Computed values

CuO2Sn (#99); LDA; density of states within about 0.2 eV of the Fermi level 0.452 states/eV per atom; mean Fermi velocity 3.195 10⁵ m/s